First-principles data

DFT (PBEsol) gives Ni<sub>45</sub>Al<sub>30</sub>O<sub>25</sub> (amorphous) (melt-quench amorphous model, starting magnetic order ferromagnetic) (remark: its elements have begun to separate, so it may depend on the cell's size; a learned potential made the glass) an average size of the atomic magnetic moments of 0.04 Bohr magnetons and a maximum absolute atomic magnetic moment of 0.61 Bohr magnetons.
transition-state theory on r2SCAN+rVV10 predicts that the reaction GaCl2* → GaCl* + Cl* (decomposition of an adsorbed fragment; the group's Cl moves to a surface N atom that is two bonds from its site, and its Ga atom bonds to a surface Ga atom that is three or more bonds from its site) at two bonded surface atoms (Ga-H and N-GaCl2) on otherwise clean GaN(10-10) surface (1.32 nm² supercell) (remark: this method missed its lab check on barriers; a higher saddle may lie on the way; a spin crossing wasn't calculated; the surface rearranged as it relaxed) has a log10 of the rate constant in s⁻¹ at 700 °C of -1.1, a log10 of the rate constant in s⁻¹ at 900 °C of 1.4 and a log10 of the rate constant in s⁻¹ at 1100 °C of 3.1.
optB88-vdW//rev-vdW-DF2 predicts that the elementary step BH<sub>3</sub>* → BH<sub>2</sub>* + H* on N(CH<sub>3</sub>)<sub>2</sub>-covered Mo(110) with 4.5 preadsorbed N(CH<sub>3</sub>)<sub>2</sub> per nm² (supercell area of 1.12 nm²) (remark: the same calculation in rev-vdW-DF2 missed its lab check on clean surfaces' barriers; the layer rearranges into a higher form than its reference, and a lower one may exist; any barrier to entering the layer is left out) has an E<sub>TS</sub> − E(gas-phase reactant) of -1.96 eV.
LC-ωPBE-D3(BJ)/SMD//B3LYP-D4 with no outer waters and a literature proton hydration energy gives the aqueous-phase deprotonation reaction [Ti(C<sub>6</sub>H<sub>5</sub>O<sub>2</sub>)(OH)(H<sub>2</sub>O)<sub>4</sub>]²⁺ → [Ti(C<sub>6</sub>H<sub>4</sub>O<sub>2</sub>)(OH)(H<sub>2</sub>O)<sub>4</sub>]⁺ + H⁺ (ligand, in any protonation state: catecholate) (remark: the same calculation in ωB97M-V/SMD missed its lab check; the method's mean absolute error on like measurements is 4.1 log units) an ionisation constant pKa at 25 °C of -1.7.
r2SCAN meta-GGA gives a Ga atom (neighbours O at 1.80, 1.83, 1.84 and 1.96 Å; nearest metal In at 3.06 Å; 2.61 Å from the defect) at an O vacancy (charge +2; the missing O was bonded to 2 In and 1 Ga; nearest metals In at 2.5 Å, Ga at 2.6 Å, In at 2.6 Å, In at 3.2 Å and In at 3.5 Å) in amorphous In-Ga-Zn oxide (In:Ga:Zn = 4:1:1) (remark: not checked against measurements; a learned potential made the glass; without the cell's charged background, about 0.2 eV higher per unit of positive charge; with the core hole its sign may differ) an initial-state chemical shift of the Ga 1s binding energy from its mean in the defect-free film of 0.31 eV and a defect-induced initial-state shift in the Ga 1s binding energy of the same atom of 0.52 eV.
r2SCAN meta-GGA gives C substituting for Si at the coincidence interface of Si-terminated NiSi2(111) with N-terminated TiN(111) (substituting for Si 2.2 Å from the interface plane, one solute atom per 0.88 nm², matched at 7:12 surface cells, rotated by 10.9°, TiN strained by -2.8% and -2.8%) (remark: not checked against measurements; an idealized interface, with no sites tried inside the TiN; the solute relaxes over 1 Å off that site) a segregation energy from its most stable form, off the lattice sites beside an empty Si site, in bulk NiSi2 (negative if bound) of -1.42 eV.
r2SCAN+rVV10 gives anatase TiO2 with 1 Pb for Ti and 2 Ta for Ti in 16 formula units (lowest arrangement found, stress-free, space group P1) (remark: not checked against measurements) an effective CN of Ta atoms of 5.9, a maximum displacement of tantalum atoms from their ideal sites of 0.21 Å, an average Pb–ligand bond length of 2.417 Å, a minimum bond length around Pb of 2.389 Å, an effective CN of Pb atoms of 6 and a maximum displacement of lead atoms from their ideal sites of 0.16 Å.
PBEsol on r2SCAN geometries gives an In-for-Au substitution (InAu) in Au-Al compound AuAl<sub>2</sub> in Fm-3m (Δμ<sub>i</sub> ≤ 0 and vacancy E<sub>f</sub> ≥ 0 as the only bounds on the rich limits, no limits from other compounds) (remark: not checked against measurements) a defect formation energy of dissolved In, Au-rich chemical potentials, bulk In reference of 2.26 eV and a defect formation energy of dissolved In, Al-rich chemical potentials, bulk In reference of 0.90 eV.
r2SCAN meta-GGA gives an O atom (bonded to 1 In and 3 Ga; to 1 In and 2 Ga without the defect; 3.19 Å from the defect) at interstitial H (charge -1; as a hydroxyl; nearest metals Ga at 2.4 Å, Ga at 2.7 Å, In at 2.7 Å, Ga at 2.8 Å and In at 3.2 Å) in non-crystalline In-Ga oxide of metal composition In:Ga = 1:5 (remark: such values missed their lab check; a learned potential made the glass; it may ionize in a larger cell; metals trap two of the electrons, and in HSE06 such forms are almost never as stable as charge +1) a C_Q(¹⁷O) of 4.75 MHz and a η (EFG) of 0.27.
LAK on r2SCAN geometries predicts that Ga-site-doped GaAs (F-43m) with 3.4×10²⁰ B atoms per cm³ (1.56% of that sublattice) (neutral dopants in a periodic supercell, undoped r2SCAN lattice parameters, without SOC) (remark: not checked against measurements) has an energy shift on doping of the lowest component of the split conduction band minimum of -0.078 eV, a spectral weight (split conduction band edge, lowest level) of 86 %, a ΔE of the second-lowest split CBM level (doped minus undoped) of 0.204 eV and a spectral weight carried by the second-lowest level arising from the conduction-band-edge splitting of 11 %.
r2SCAN meta-GGA gives cleavage on the (100) plane of ZnTe in F-43m (cut between atomic planes 1.53 Å apart, with Zn outermost on one side and Te on the other) (remark: may depend on the slab's thickness) a max. atomic magnetic moment (rigid cleavage, fully separated) of 0.23 Bohr magnetons.
HISS predicts that a Mo-for-Ga substitution (MoGa) in zinc-blende GaP (total spin moment of 1 μB in the 0 charge state and 0 μB in the -1 charge state) (remark: such barriers missed their lab check, and real ones can be far lower) has a classical electron capture barrier at charge 0 from the configuration coordinate diagram of 1.41 eV and an activation barrier for capture of an electron at charge 0, Marcus model of 1.42 eV.
PBEsol on HSE06 geometries predicts that Sc on Hf's site next to Sc on Hf's site in HfZrO4 in Pc (polar orthorhombic phase, Hf and Zr in alternate (001) planes, charge -1, spin 1/2, about C1 symmetry, nucleus: O with 1 Sc at 2.06 Å, 1 Zr at 2.11 Å and 1 Hf at 2.16 Å, 2.63 Å from the atom with the most spin) (remark: this charge is never the stable one) has an isotropic part of the ¹⁷O hyperfine tensor of -9.98 MHz, an axial component of the ¹⁷O hyperfine tensor, (A∥ − A<sub>iso</sub>)/2 of -19.0 MHz, an electric quadrupole interaction constant eQV_zz/h of O-17 of 1.69 MHz and a net unpaired spin inside the atomic Voronoi polyhedron of 0.123 electrons.
ωB97M-V/C-PCM//B3LYP-D4 gives the aqueous Si(OSiH<sub>3</sub>)(OH)F-OSiH<sub>3</sub> + H<sub>2</sub>F<sub>3</sub>⁻ reaction (Si–O cleavage, SiO<sub>2</sub> cluster model) (associative attack at 1 molar etchant, with 3 more water molecules included explicitly) (remark: this method missed its lab check; the change with temperature is unreliable) a per-bond log10 TST rate (rate in s⁻¹) for 1 M etchant at T = 80 °C of 5.2.
r2SCAN meta-GGA predicts that an O atom (bonded to 2 In, 1 Ga and 1 Zn at 1.85 to 2.39 Å) in a-InGaZnO (In:Ga:Zn = 1:2:1) (defect-free quenched configuration #5) (remark: such values missed their lab check; a learned potential made the glass) has a C_Q(¹⁷O) of 4.00 MHz and a η (EFG) of 0.76.
r2SCAN meta-GGA gives Sb on B's site in cubic BAs in F-43m (net spin 1 μB at charge +1 and 0 μB at charge 0) (remark: from an extrapolated curve; such barriers missed their lab check, and real ones can be far lower) a classical hole trapping barrier from configuration-coordinate potential energy curves, defect charge 0 before capture of 0.93 eV.
ωB97M-V/C-PCM//B3LYP-D4 gives the reaction in which H<sub>2</sub>O<sub>2</sub> oxidizes the Si-Si bond of the silicon model cluster SiH(SiH<sub>3</sub>)<sub>2</sub>-SiH<sub>3</sub> in water (etchant 1 mol dm⁻³, 1 additional explicit solvent water, stepwise oxidation) (remark: this method missed its lab check; the change with temperature is unreliable) a per-bond log10 TST rate (rate in s⁻¹) for 1 M etchant at T = 80 °C of -11.0.
HSE06 on r2SCAN geometries gives an O atom (bonded to 2 Ga and 1 Zn; to 3 Ga without the defect; 3.48 Å from the defect) at an O vacancy (charge 0; the missing O was bonded to 3 Ga and 1 Zn; nearest metals Ga at 1.4 Å, Ga at 1.8 Å, Zn at 2.6 Å, Ga at 2.8 Å and Ga at 3.5 Å) in non-crystalline Ga-Zn oxide of metal composition Ga:Zn = 5:1 (remark: such values missed their lab check; a learned potential made the glass; includes a lasting rearrangement of the glass) a C_Q(¹⁷O) of 5.19 MHz.
HSE06 hybrid DFT predicts that a Cd-for-Si substitution (CdSi) in alpha-quartz SiO<sub>2</sub> (charge +2, spin 2, about C2 symmetry, nucleus: O with 2 Si at 1.59 to 1.63 Å, 2.47 Å from the atom with the most spin, mean of 2 alike) (remark: a lower, rearranged state exists; the ground state is unsure) has a smallest-magnitude principal value of the ¹⁷O hyperfine tensor of 3.27 MHz, a ¹⁷O A-tensor eigenvalue of intermediate magnitude of 3.37 MHz, a ¹⁷O A-tensor eigenvalue of largest magnitude of -10.9 MHz and a core-polarization contribution to the ¹⁷O isotropic hyperfine coupling constant of 3.92 MHz.
r2SCAN on HSE06 geometries gives Pd on Si's site in zinc-blende SiGe in F-43m (an ordered alloy, charge -1, spin 1/2, about C1 symmetry, nucleus: Si with 4 Ge at 2.39 to 2.41 Å, 3.91 Å from the atom with the most spin) (remark: not the lowest state that a search found; the ground state is unsure; sensitive to the k-mesh) a net unpaired spin inside the atomic Voronoi polyhedron of 0.028 electrons.
PBEsol (partly with r2SCAN force constants) + T-matrix and Boltzmann transport gives a Be-for-Ga substitution (BeGa) in zinc indium gallium oxide (ZnInGaO<sub>4</sub>) in R3m (ordered approximant, net defect charge +1 e, 1×10²⁶ defects/m³, e-ph scattering omitted) (remark: the same calculation in r2SCAN missed its lab check on dopants that give free carriers; the defect's scattering is probably a little low; the real, disordered material conducts heat much less well) an avg. phonon-defect scattering rate (ΔIFC only, f = 0.5 THz) of 0.029 ns⁻¹, an avg. phonon-defect scattering rate (ΔIFC only, f = 1 THz) of 0.50 ns⁻¹, an avg. phonon-defect scattering rate (ΔIFC only, f = 1.5 THz) of 4.0 ns⁻¹, an avg. phonon-defect scattering rate (ΔIFC only, f = 2 THz) of 73 ns⁻¹, an avg. phonon-defect scattering rate (ΔIFC only, f = 3 THz) of 93 ns⁻¹ and an avg. phonon-defect scattering rate (ΔIFC only, f = 4 THz) of 69 ns⁻¹.
r2SCAN meta-GGA gives monoclinic (P21/c) Hf0.25Zr0.75O2 with Al on 12.5% of the cation sites and compensating vacancies on 3.12% of the O sites (stress-free, one quasi-random Zr21Hf7Al4O62 cell) (remark: not checked against measurements) a mean electronic dielectric constant of 4.61.
LAK on r2SCAN geometries gives an O atom (bonded to 5 Zn; 2.42 Å from the defect) at an O vacancy holding one H (charge +1; as H on metal; the missing O was bonded to 4 Zn; nearest metals Zn at 1.9 Å, Zn at 2.0 Å, Zn at 2.0 Å, Zn at 2.4 Å and Zn at 3.1 Å) in non-crystalline Ga-Zn oxide of metal composition Ga:Zn = 1:5 (remark: such values missed their lab check; a learned potential made the glass) a C_Q(¹⁷O) of 1.37 MHz.
LAK + Landauer transport gives O at the Σ9 (221)[1-10] symmetric tilt grain boundary in bcc W (interstitially segregated, 1.11 solute atoms per square nanometre) (remark: the same calculation in r2SCAN missed its lab check on pure metals' clean boundaries; may not be converged) an excess specific resistance relative to the clean boundary of -0.040 fΩ m², an area-specific resistance of 2.13 fΩ m², an electron reflection coefficient R (mean) of 60.7 % and an area-normalized Landauer conductance of 0.2845 ×10¹⁵ S/m².